{"compound": "wurtzite gallium nitride", "space_group": "P63mc, No. 186", "system": "(B_Ga–Cd_Ga) defect complex, charge -1, C1 symmetry, local vibrational mode: the 2nd highest of 7", "method": "DFT (r2SCAN)", "remark": "may lie within the host's longitudinal optical band", "harmonic wavenumber ν̃ [cm^-1]": 766, "harmonic LVM frequency for ¹⁰B instead of ¹¹B at the defect B site [cm^-1]": 777}
{"compound": "non-crystalline In-Ga oxide of metal composition In:Ga = 1:2", "system": "O atom (bonded to 3 In and 1 Ga; 3.76 Å from the defect) at an O vacancy (charge +2; the missing O was bonded to 1 In and 2 Ga; nearest metals In at 2.1 Å, Ga at 2.2 Å, Ga at 2.4 Å, Ga at 3.0 Å and Ga at 3.7 Å)", "method": "LAK on r²SCAN geometries", "remark": "such values missed their lab check; a learned potential made the glass; includes a lasting rearrangement of the glass", "nuclear quadrupole coupling constant C_Q of ¹⁷O [MHz]": 1.93}